DFT results

lanthanum oxyselenide (La2O2Se) (P-3m1, No. 164), +1% biaxial strain in the (10-10) plane, other dimensions held / PBEsol (remark: doubtful) / electron band mass: 0.83 m_0
Al3 B5 N8 (C2, No. 5) / BLYP / electron band mass: 1.06 m_0
ScAlN2 (Cm), -1.5% biaxial strain in the (010) plane, other dimensions held / SCAN / electron band mass: 1.24 m_0
Ba1 Mg1 Mo1 O8 W1 (I-4, No. 82) / PBE / electron band mass: 1.58 m_0
silica (SiO2) (P6_222, No. 180), -2.4% biaxial strain in the (0001) plane / PBEsol / electron band mass: 0.52 m_0 [expt.: SiO2 (amorphous): electron mass = 0.5 m_e (film, tunnelling effective mass, thermally grown thin oxide, Fowler-Nordheim tunnelling)]
Cd4STe3 (P-4m2) / PBE / electron band mass: 0.06 m_0
Ir1 O4 Ta1 (P2_1/c, No. 14) / r²SCAN / electron band mass: 0.84 m_0
Al3 P2 Sb1 (Cc, No. 9) / PBE (remark: doubtful) / electron band mass: 0.33 m_0
Mg3 Se1 Te2 (C222, No. 21) / r²SCAN / electron band mass: 0.19 m_0
Ba2ZrPbO6 (P4/mmm), +3% uniaxial strain along [001] / PBEsol (remark: doubtful: the gap is so narrow that the bands may be inverted) / electron band mass: 0.18 m_0
Hf1 O6 Ti1 Zr1 (P3m1, No. 156) / r²SCAN / electron band mass: 2.14 m_0
Ge1 O8 Si3 (C2/m, No. 12), +1% biaxial strain in the (001) plane / SCAN / electron band mass: 0.44 m_0
Br1 Cl1 Li1 Na1 (R3m, No. 160), -2.25% uniaxial strain along [0001] / MS2 / electron band mass: 0.41 m_0
Hg1 S2 Zn1 (P3m1, No. 156) / LDA / electron band mass: 0.06 m_0
Ge1 O4 Ti1 (Pmn2_1, No. 31) / PBE / electron band mass: 0.58 m_0
As2 Ga3 In2 P3 (Cm, No. 8) / PBE / electron band mass: 0.04 m_0
As1 Ga4 P2 Sb1 (Cm, No. 8) / mBJ / electron band mass: 0.12 m_0
BaSrZr2O6 (P4/mmm) / MS2 / electron band mass: 0.51 m_0
Pb1 S1 Se1 Zn1 (P3m1, No. 156) / LDA / electron band mass: 0.35 m_0
Mo2 S4 Se2 W1 (P3m1, No. 156), +0.75% uniaxial strain along [1-100] / GFN1-xTB (tight binding) (remark: doubtful: it relaxed to a cell whose proportions differ from the given one's by over 8%) / electron band mass: 0.83 m_0
Ca1 O9 Sr2 Ti3 (P4/mmm, No. 123), at 1.5 GPa / PBEsol / electron band mass: 0.53 m_0
Al1 Ga1 O4 Zn1 (Imma, No. 74) / PBEsol / electron band mass: 0.29 m_0
Al2 O6 Y1 Yb1 (P-3m1, No. 164) / PBEsol / electron band mass: 0.39 m_0
Ag2 Br1 Cl2 Li1 (P3m1, No. 156), +3% biaxial strain in the (0001) plane, other dimensions held / GLLB-SC / electron band mass: 0.34 m_0
WN2 (Fd-3m), +3% uniaxial strain along [001] / PBE (remark: doubtful: the result may have an error that comes from the set-up or the analysis) / electron band mass: 0.16 m_0
Si3Se2O4 (C2) / LDA / electron band mass: 0.43 m_0
LiScO2 (I41/amd) / r²SCAN / electron band mass: 0.72 m_0
Mo2Se3Te (Pmm2), -2.25% biaxial strain in the (010) plane / LDA (remark: doubtful) / electron band mass: 0.66 m_0
21R-silicon carbide / PBEsol / electron band mass: 0.51 m_0 [expt.: SiC (α, wurtzite, P63mc): electron mass = 0.6 m_e]
HfTi3O8 (C222) / r2SCAN+D3(BJ)-ATM / electron band mass: 0.73 m_0
magnesium sulfate (MgSO4) (I-4, No. 82) / TPSS / electron band mass: 0.61 m_0
hafnium trisulfide (HfS3) (P2_1/m, No. 11), +4.5% biaxial strain in the (001) plane, other dimensions held / r2SCAN+rVV10 / electron band mass: 0.68 m_0